Simulation summary

According to r2SCAN, Co$_3$Ti$_2$Si$_2$ [R3m] has a formation energy of -0.7 eV per atom.